Relaxed structures from a DFT study of the reaction OH* + MeOH → OMe* + H2O (surface group's replacement) on hydroxylated β-Ga2O3(010), with 5.8 terminal OH and 5.8 bridging OH per nm²

They can include metastable forms and reference structures, such as a clean host or a free molecule. Learned potentials proposed many of the starting structures, and made any amorphous part.

A slab (CGa48H34O88), relaxed in r2SCAN+rVV10 with the first 64 atoms held:
171
Lattice="11.595 0 0 -2.9132 11.8541 0 0 0 27.5" pbc="T T F"
H 0.086 2.013 6
H 5.876 2.017 6.003
H 3.481 5.823 6.08
H 9.279 5.826 6.08
H 0.776 6.104 6.14
H 6.575 6.106 6.142
H 3.143 9.469 6.338
H 8.938 9.467 6.337
O 2.661 6.245 6.365
O 8.458 6.245 6.366
O -0.102 5.953 6.536
O 5.697 5.956 6.537
O 2.764 10.25 6.752
O 8.56 10.249 6.751
O -0.211 1.915 6.909
O 5.583 1.913 6.912
H -0.789 7.461 7.334
H 5.008 7.463 7.335
H 4.661 0.448 7.402
H 10.461 0.448 7.402
H -1.98 11.414 7.382
H 3.818 11.414 7.382
H 4.384 3.201 7.571
H 10.173 3.206 7.567
Ga 0.117 4.928 8.009
Ga 5.914 4.929 8.009
Ga 2.827 6.977 7.999
Ga 8.624 6.977 8
O 1.466 0.061 8.066
O 7.263 0.061 8.067
O -1.32 7.886 8.054
O 4.477 7.888 8.054
O 1.3 11.826 8.139
O 7.098 11.827 8.137
O 1.547 3.789 8.156
O 7.344 3.789 8.156
O 4.306 3.982 8.152
O 10.102 3.982 8.155
O 1.374 8.075 8.207
O 7.172 8.075 8.207
Ga 1.709 9.922 8.244
Ga 7.506 9.922 8.243
Ga 1.116 1.959 8.26
Ga 6.912 1.959 8.261
Ga 2.921 4.041 9.534
Ga 8.717 4.042 9.535
Ga 4.236 1.048 9.645
Ga 10.034 1.049 9.644
O 2.686 2.036 9.598
O 8.483 2.036 9.598
O 0.06 5.902 9.586
O 5.857 5.903 9.587
O 2.857 5.961 9.554
O 8.654 5.961 9.555
Ga -0.029 7.827 9.558
Ga 5.768 7.827 9.558
O 0.17 9.835 9.603
O 5.967 9.835 9.604
Ga -1.381 10.825 9.586
Ga 4.416 10.825 9.586
O 2.834 9.941 9.747
O 8.632 9.941 9.747
O 0.026 1.931 9.768
O 5.823 1.93 9.769
O 4.15 3.979 11.047
O 9.947 3.979 11.047
O -1.294 7.88 11.04
O 4.504 7.88 11.042
O 1.541 3.848 11.133
O 7.339 3.847 11.132
Ga -0.036 4.838 11.068
Ga 5.762 4.837 11.066
Ga 2.897 7.002 11.075
Ga 8.694 7.003 11.074
O 1.33 8.014 11.139
O 7.127 8.015 11.141
O 4.275 0.048 11.188
O 10.073 0.047 11.188
Ga 1.33 1.867 11.22
Ga 7.129 1.867 11.22
Ga 1.55 9.992 11.211
Ga 7.347 9.992 11.214
O -1.401 11.813 11.157
O 4.397 11.812 11.157
Ga 2.982 4.043 12.56
Ga 8.782 4.041 12.561
O 0.051 5.903 12.567
O 5.846 5.903 12.565
O 2.817 5.961 12.596
O 8.612 5.961 12.593
Ga -0.127 7.819 12.564
Ga 5.669 7.819 12.568
O 0.09 9.798 12.648
Ga 4.355 1.067 12.73
Ga 10.152 1.06 12.734
O 0.172 1.92 12.743
O 5.972 1.923 12.741
O 2.775 2.059 12.657
O 8.576 2.058 12.657
O 5.887 9.798 12.655
O 2.707 9.938 12.744
O 8.504 9.942 12.749
Ga -1.478 10.813 12.714
Ga 4.318 10.812 12.713
O 4.293 4.001 13.995
O 10.093 4.01 13.998
O -1.413 7.843 14.021
O 4.386 7.843 14.031
Ga 0.086 4.894 14.085
Ga 5.882 4.882 14.076
Ga 2.801 6.955 14.146
Ga 8.597 6.957 14.138
O 4.261 0.033 14.248
O 1.639 3.91 14.168
O 7.441 3.908 14.163
O 1.246 7.943 14.164
O 7.045 7.948 14.166
Ga 1.442 9.96 14.228
Ga 7.239 9.957 14.237
O 10.06 0.029 14.257
Ga 1.41 1.895 14.258
Ga 7.211 1.891 14.258
O -1.437 11.827 14.266
O 4.364 11.823 14.263
Ga 3.215 3.991 15.512
Ga 9.012 3.995 15.511
Ga -0.293 7.849 15.529
Ga 5.506 7.846 15.536
O 0.02 1.967 15.641
O 5.817 1.97 15.634
O 2.781 2.163 15.634
O 8.583 2.169 15.63
O 5.914 5.944 15.59
O 0.113 5.951 15.61
O 0.042 9.695 15.584
O 5.837 9.69 15.609
O 2.867 5.884 15.684
O 8.659 5.888 15.679
O 2.738 9.896 15.727
O 8.535 9.891 15.746
Ga 4.211 1.022 15.814
Ga 10.006 1.024 15.822
Ga -1.406 10.799 15.81
Ga 4.387 10.798 15.814
H -0.042 2.749 16.221
H 5.747 2.755 16.211
H -0.342 5.463 16.337
H 5.465 5.477 16.331
H 3.419 6.378 16.367
H 9.195 6.394 16.358
H 2.206 10.293 16.456
H 8.004 10.312 16.464
O 4.539 4.032 16.866
O 10.336 4.044 16.866
O -1.345 7.519 17.024
O 4.47 7.453 17.027
O 4.435 0.001 17.286
O 7.325 11.852 17.29
H -1.736 8.301 17.423
O -1.242 11.529 17.445
O 4.569 11.626 17.399
H 0.847 0.091 17.729
H 6.648 0.162 17.689
H 0.646 11.699 17.682
H 6.448 11.713 17.689
H 4.237 3.954 17.774
H 10.034 4.014 17.778
C 4.159 8.295 18.122
H 3.126 8.655 18.06
H 4.815 9.169 18.168
H 4.273 7.733 19.054

A slab (CGa48H34O88), relaxed in r2SCAN+rVV10 with the first 64 atoms held:
171
Lattice="11.595 0 0 -2.9132 11.8541 0 0 0 27.5" pbc="T T F"
H 0.086 2.013 6
H 5.876 2.017 6.003
H 3.481 5.823 6.08
H 9.279 5.826 6.08
H 0.776 6.104 6.14
H 6.575 6.106 6.142
H 3.143 9.469 6.338
H 8.938 9.467 6.337
O 2.661 6.245 6.365
O 8.458 6.245 6.366
O -0.102 5.953 6.536
O 5.697 5.956 6.537
O 2.764 10.25 6.752
O 8.56 10.249 6.751
O -0.211 1.915 6.909
O 5.583 1.913 6.912
H -0.789 7.461 7.334
H 5.008 7.463 7.335
H 4.661 0.448 7.402
H 10.461 0.448 7.402
H -1.98 11.414 7.382
H 3.818 11.414 7.382
H 4.384 3.201 7.571
H 10.173 3.206 7.567
Ga 0.117 4.928 8.009
Ga 5.914 4.929 8.009
Ga 2.827 6.977 7.999
Ga 8.624 6.977 8
O 1.466 0.061 8.066
O 7.263 0.061 8.067
O -1.32 7.886 8.054
O 4.477 7.888 8.054
O 1.3 11.826 8.139
O 7.098 11.827 8.137
O 1.547 3.789 8.156
O 7.344 3.789 8.156
O 4.306 3.982 8.152
O 10.102 3.982 8.155
O 1.374 8.075 8.207
O 7.172 8.075 8.207
Ga 1.709 9.922 8.244
Ga 7.506 9.922 8.243
Ga 1.116 1.959 8.26
Ga 6.912 1.959 8.261
Ga 2.921 4.041 9.534
Ga 8.717 4.042 9.535
Ga 4.236 1.048 9.645
Ga 10.034 1.049 9.644
O 2.686 2.036 9.598
O 8.483 2.036 9.598
O 0.06 5.902 9.586
O 5.857 5.903 9.587
O 2.857 5.961 9.554
O 8.654 5.961 9.555
Ga -0.029 7.827 9.558
Ga 5.768 7.827 9.558
O 0.17 9.835 9.603
O 5.967 9.835 9.604
Ga -1.381 10.825 9.586
Ga 4.416 10.825 9.586
O 2.834 9.941 9.747
O 8.632 9.941 9.747
O 0.026 1.931 9.768
O 5.823 1.93 9.769
O 4.15 3.979 11.047
O 9.948 3.979 11.047
O -1.294 7.88 11.04
O 4.504 7.88 11.042
O 1.541 3.847 11.133
O 7.339 3.847 11.132
Ga -0.036 4.837 11.068
Ga 5.762 4.837 11.066
Ga 2.897 7.001 11.075
Ga 8.694 7.002 11.074
O 1.33 8.014 11.139
O 7.127 8.015 11.141
O 4.275 0.048 11.188
O 10.074 0.047 11.188
Ga 1.33 1.867 11.22
Ga 7.129 1.867 11.22
Ga 1.55 9.992 11.212
Ga 7.348 9.992 11.214
O -1.401 11.813 11.158
O 4.397 11.813 11.157
Ga 2.983 4.042 12.56
Ga 8.783 4.041 12.561
O 0.05 5.903 12.567
O 5.846 5.903 12.565
O 2.818 5.961 12.596
O 8.612 5.96 12.593
Ga -0.126 7.819 12.564
Ga 5.669 7.819 12.568
O 0.091 9.799 12.648
Ga 4.355 1.067 12.73
Ga 10.152 1.06 12.734
O 0.173 1.919 12.744
O 5.973 1.923 12.742
O 2.776 2.059 12.657
O 8.577 2.058 12.657
O 5.888 9.798 12.655
O 2.708 9.938 12.744
O 8.504 9.943 12.749
Ga -1.478 10.813 12.715
Ga 4.319 10.812 12.713
O 4.293 4.001 13.996
O 10.094 4.01 13.999
O -1.413 7.843 14.02
O 4.386 7.843 14.031
Ga 0.086 4.894 14.085
Ga 5.882 4.882 14.076
Ga 2.801 6.955 14.146
Ga 8.597 6.956 14.138
O 4.262 0.032 14.249
O 1.64 3.91 14.169
O 7.441 3.907 14.163
O 1.247 7.942 14.163
O 7.045 7.948 14.166
Ga 1.444 9.959 14.229
Ga 7.24 9.957 14.238
O 10.06 0.029 14.258
Ga 1.411 1.895 14.259
Ga 7.211 1.892 14.259
O -1.437 11.826 14.266
O 4.365 11.824 14.262
Ga 3.216 3.992 15.513
Ga 9.013 3.995 15.512
Ga -0.294 7.848 15.528
Ga 5.506 7.846 15.536
O 0.021 1.967 15.641
O 5.818 1.97 15.634
O 2.782 2.164 15.634
O 8.584 2.169 15.631
O 5.915 5.944 15.59
O 0.114 5.951 15.61
O 0.043 9.694 15.585
O 5.838 9.69 15.609
O 2.868 5.884 15.684
O 8.659 5.888 15.679
O 2.74 9.894 15.727
O 8.536 9.891 15.745
Ga 4.212 1.023 15.815
Ga 10.006 1.024 15.822
Ga -1.405 10.798 15.811
Ga 4.387 10.798 15.813
H -0.039 2.748 16.222
H 5.748 2.754 16.212
H -0.342 5.463 16.337
H 5.467 5.477 16.331
H 3.423 6.38 16.366
H 9.195 6.396 16.358
H 2.208 10.289 16.457
H 8.005 10.312 16.464
O 4.54 4.032 16.866
O 10.336 4.045 16.867
O 4.469 7.449 17.025
O -1.349 7.517 17.021
O 4.436 0.001 17.286
O 7.327 11.852 17.29
H -1.736 8.299 17.426
O -1.242 11.527 17.446
O 4.569 11.627 17.398
H 0.848 0.089 17.729
H 6.648 0.162 17.688
H 0.648 11.699 17.684
H 6.45 11.712 17.69
H 4.238 3.958 17.775
H 10.034 4.016 17.778
C 4.148 8.287 18.12
H 3.098 8.595 18.08
H 4.761 9.192 18.141
H 4.313 7.742 19.055

A slab (CGa48H34O88), relaxed in r2SCAN+rVV10 with the first 64 atoms held:
171
Lattice="11.595 0 0 -2.9132 11.8541 0 0 0 27.5" pbc="T T F"
H 0.086 2.013 6
H 5.876 2.017 6.003
H 3.481 5.823 6.08
H 9.279 5.826 6.08
H 0.776 6.104 6.14
H 6.575 6.106 6.142
H 3.143 9.469 6.338
H 8.938 9.467 6.337
O 2.661 6.245 6.366
O 8.458 6.245 6.366
O -0.102 5.953 6.536
O 5.697 5.956 6.538
O 2.764 10.25 6.752
O 8.56 10.249 6.75
O -0.211 1.915 6.909
O 5.583 1.913 6.912
H -0.789 7.461 7.334
H 5.008 7.463 7.335
H 4.661 0.448 7.402
H 10.461 0.448 7.402
H -1.98 11.414 7.382
H 3.818 11.414 7.382
H 4.384 3.201 7.571
H 10.173 3.206 7.567
Ga 0.117 4.928 8.009
Ga 5.914 4.929 8.009
Ga 2.827 6.977 7.999
Ga 8.624 6.977 8
O 1.466 0.061 8.066
O 7.262 0.062 8.067
O -1.32 7.886 8.054
O 4.476 7.888 8.054
O 1.3 11.826 8.138
O 7.098 11.827 8.137
O 1.547 3.789 8.156
O 7.344 3.789 8.156
O 4.306 3.982 8.152
O 10.102 3.982 8.155
O 1.374 8.075 8.206
O 7.172 8.075 8.206
Ga 1.709 9.922 8.244
Ga 7.506 9.922 8.244
Ga 1.116 1.959 8.26
Ga 6.912 1.959 8.261
Ga 2.921 4.041 9.534
Ga 8.717 4.042 9.535
Ga 4.236 1.048 9.644
Ga 10.034 1.049 9.644
O 2.686 2.036 9.598
O 8.483 2.036 9.598
O 0.06 5.902 9.586
O 5.857 5.903 9.587
O 2.857 5.961 9.554
O 8.654 5.961 9.554
Ga -0.03 7.827 9.558
Ga 5.768 7.827 9.558
O 0.17 9.834 9.603
O 5.967 9.835 9.604
Ga -1.381 10.825 9.586
Ga 4.416 10.825 9.586
O 2.834 9.941 9.747
O 8.632 9.941 9.747
O 0.026 1.931 9.768
O 5.823 1.93 9.769
O 9.948 3.98 11.047
O -1.293 7.881 11.039
O 4.506 7.876 11.044
O 1.544 3.849 11.137
O 7.338 3.85 11.131
O 4.151 3.983 11.051
Ga -0.033 4.837 11.069
Ga 5.762 4.846 11.079
Ga 2.897 6.999 11.074
Ga 8.696 7.003 11.072
O 1.329 8.011 11.137
O 7.128 8.012 11.142
O 4.276 0.046 11.185
O 10.074 0.047 11.188
Ga 1.329 1.872 11.222
Ga 7.128 1.872 11.215
Ga 1.546 9.989 11.206
Ga 7.349 9.99 11.216
O -1.403 11.815 11.156
O 4.395 11.817 11.151
O 8.576 2.059 12.65
Ga 2.991 4.045 12.574
Ga 8.781 4.048 12.561
O 0.049 5.899 12.571
O 5.845 5.897 12.591
O 2.819 5.963 12.598
O 8.612 5.965 12.593
Ga -0.128 7.815 12.565
Ga 5.672 7.813 12.572
O 0.087 9.804 12.643
O 5.894 9.795 12.65
Ga 4.35 1.065 12.723
Ga 10.156 1.065 12.729
O 0.178 1.922 12.749
O 5.965 1.931 12.743
O 2.776 2.059 12.654
O 2.706 9.934 12.735
Ga -1.481 10.817 12.714
Ga 4.32 10.8 12.694
O 8.504 9.942 12.751
O 4.291 3.984 14.014
O 10.09 4.003 14
O -1.42 7.851 14.017
O 4.388 7.867 14.025
Ga 0.086 4.886 14.089
Ga 5.871 4.878 14.118
Ga 2.802 6.98 14.133
Ga 8.593 6.961 14.138
O 1.235 7.95 14.148
O 4.274 0.033 14.242
Ga 7.216 1.896 14.227
O 1.64 3.902 14.185
O 7.44 3.909 14.157
O 7.04 7.952 14.181
Ga 1.431 9.958 14.213
Ga 7.238 9.961 14.239
O 4.383 11.819 14.232
O 10.073 0.033 14.252
Ga 1.434 1.898 14.263
O -1.428 11.829 14.267
Ga 8.996 3.996 15.508
Ga -0.303 7.85 15.527
Ga 5.496 7.847 15.543
O 2.832 2.159 15.623
O 8.585 2.159 15.615
Ga 3.215 4.012 15.552
O 5.875 5.94 15.631
O 0.096 5.954 15.605
O 0.042 9.696 15.584
O 5.836 9.706 15.616
O 0.05 1.955 15.665
O 5.902 1.954 15.734
O 2.839 5.916 15.653
O 8.644 5.888 15.674
O 2.734 9.883 15.711
Ga 4.255 1.025 15.807
Ga 10.022 1.034 15.808
O 8.534 9.908 15.751
Ga -1.402 10.804 15.811
Ga 4.374 10.794 15.777
H -0.024 2.744 16.233
H -0.353 5.468 16.335
H 6.468 1.57 16.439
H 5.373 5.47 16.352
H 3.341 6.395 16.371
H 9.175 6.395 16.357
H 2.189 10.266 16.436
H 7.998 10.312 16.473
O 10.32 4.032 16.859
O 4.295 4.288 17.026
O -1.364 7.522 17.015
O 4.422 7.548 17.013
O 10.181 0.008 17.287
O 1.521 11.848 17.288
O 4.374 11.85 17.261
H 4.72 3.494 17.359
H -1.744 8.302 17.429
O -1.22 11.523 17.45
H 0.913 0.162 17.725
H 0.632 11.709 17.665
H 3.542 11.725 17.743
H 6.393 11.752 17.69
H 10.025 4.028 17.774
C 4.222 8.385 18.129
H 3.198 8.779 18.144
H 4.913 9.237 18.136
H 4.381 7.817 19.05

A slab (CGa48H34O88), relaxed in r2SCAN+rVV10 with the first 64 atoms held:
171
Lattice="11.595 0 0 -2.9132 11.8541 0 0 0 27.5" pbc="T T F"
H 0.086 2.013 6
H 5.876 2.017 6.003
H 3.481 5.823 6.08
H 9.279 5.826 6.08
H 0.776 6.104 6.14
H 6.575 6.106 6.142
H 3.143 9.469 6.338
H 8.938 9.467 6.337
O 2.661 6.245 6.365
O 8.458 6.245 6.366
O -0.102 5.953 6.536
O 5.697 5.956 6.537
O 2.764 10.25 6.752
O 8.56 10.249 6.751
O -0.211 1.915 6.909
O 5.583 1.913 6.912
H -0.789 7.461 7.334
H 5.008 7.463 7.335
H 4.661 0.448 7.402
H 10.461 0.448 7.402
H -1.98 11.414 7.382
H 3.818 11.414 7.382
H 4.384 3.201 7.571
H 10.173 3.206 7.567
Ga 0.117 4.928 8.009
Ga 5.914 4.929 8.009
Ga 2.827 6.977 7.999
Ga 8.624 6.977 8
O 1.466 0.061 8.066
O 7.263 0.061 8.067
O -1.32 7.886 8.054
O 4.477 7.888 8.054
O 1.3 11.826 8.139
O 7.098 11.827 8.137
O 1.547 3.789 8.156
O 7.344 3.789 8.156
O 4.306 3.982 8.152
O 10.102 3.982 8.155
O 1.374 8.075 8.207
O 7.172 8.075 8.207
Ga 1.709 9.922 8.244
Ga 7.506 9.922 8.243
Ga 1.116 1.959 8.26
Ga 6.912 1.959 8.261
Ga 2.921 4.041 9.534
Ga 8.717 4.042 9.535
Ga 4.236 1.048 9.645
Ga 10.034 1.049 9.644
O 2.686 2.036 9.598
O 8.483 2.036 9.598
O 0.06 5.902 9.586
O 5.857 5.903 9.587
O 2.857 5.961 9.554
O 8.654 5.961 9.555
Ga -0.029 7.827 9.558
Ga 5.768 7.827 9.558
O 0.17 9.835 9.603
O 5.967 9.835 9.604
Ga -1.381 10.825 9.586
Ga 4.416 10.825 9.586
O 2.834 9.941 9.747
O 8.632 9.941 9.747
O 0.026 1.931 9.768
O 5.823 1.93 9.769
O 4.15 3.979 11.047
O 9.947 3.979 11.047
O -1.294 7.88 11.04
O 4.504 7.881 11.042
O 1.541 3.847 11.133
O 7.339 3.847 11.132
Ga -0.036 4.837 11.067
Ga 5.762 4.837 11.066
Ga 2.897 7.002 11.075
Ga 8.694 7.002 11.074
O 1.33 8.014 11.139
O 7.127 8.015 11.141
O 4.276 0.048 11.188
O 10.073 0.047 11.188
Ga 1.33 1.867 11.22
Ga 7.129 1.867 11.22
Ga 1.549 9.992 11.212
Ga 7.348 9.992 11.214
O -1.401 11.813 11.157
O 4.397 11.813 11.157
Ga 2.983 4.042 12.56
Ga 8.783 4.041 12.561
O 0.051 5.903 12.567
O 5.847 5.903 12.565
O 2.817 5.961 12.596
O 8.612 5.96 12.594
Ga -0.126 7.819 12.564
Ga 5.669 7.819 12.568
O 0.091 9.799 12.648
Ga 4.355 1.067 12.731
Ga 10.152 1.06 12.734
O 0.173 1.919 12.743
O 5.973 1.922 12.742
O 2.776 2.059 12.657
O 8.577 2.058 12.657
O 5.888 9.798 12.655
O 2.707 9.938 12.744
O 8.504 9.942 12.749
Ga -1.478 10.813 12.715
Ga 4.319 10.812 12.713
O 4.293 4.001 13.995
O 10.094 4.01 13.998
O -1.413 7.843 14.021
O 4.386 7.843 14.03
Ga 0.086 4.893 14.085
Ga 5.882 4.882 14.076
Ga 2.801 6.955 14.146
Ga 8.597 6.957 14.139
O 4.262 0.033 14.249
O 1.64 3.91 14.168
O 7.441 3.908 14.164
O 1.247 7.943 14.163
O 7.045 7.948 14.166
Ga 1.443 9.96 14.229
Ga 7.239 9.957 14.238
O 10.06 0.029 14.258
Ga 1.411 1.895 14.259
Ga 7.212 1.892 14.258
O -1.436 11.826 14.266
O 4.365 11.824 14.262
Ga 3.215 3.992 15.513
Ga 9.013 3.995 15.512
Ga -0.292 7.848 15.529
Ga 5.505 7.846 15.536
O 0.021 1.968 15.64
O 5.818 1.97 15.634
O 2.782 2.164 15.634
O 8.584 2.169 15.63
O 0.114 5.95 15.609
O 5.915 5.945 15.59
O 0.044 9.695 15.585
O 5.837 9.69 15.609
O 2.867 5.884 15.683
O 8.659 5.889 15.679
O 2.74 9.893 15.728
O 8.536 9.89 15.744
Ga 4.212 1.023 15.816
Ga 10.007 1.024 15.822
Ga -1.405 10.797 15.81
Ga 4.387 10.799 15.812
H -0.038 2.747 16.223
H 5.749 2.754 16.211
H -0.341 5.463 16.336
H 5.465 5.476 16.331
H 3.421 6.379 16.366
H 9.195 6.394 16.359
H 2.208 10.284 16.459
H 8.005 10.309 16.464
O 4.54 4.034 16.866
O 10.335 4.044 16.868
O -1.343 7.518 17.025
O 4.464 7.451 17.023
O 4.433 0.003 17.288
O 10.241 -0.001 17.29
H -1.725 8.3 17.433
O -1.244 11.526 17.445
O 4.569 11.629 17.397
H 0.844 0.086 17.728
H 6.647 0.161 17.689
H 0.644 11.701 17.684
H 6.452 11.713 17.692
H 4.238 3.955 17.774
H 10.032 4.02 17.779
C 4.145 8.283 18.122
H 3.082 8.549 18.112
H 4.722 9.212 18.119
H 4.36 7.752 19.055
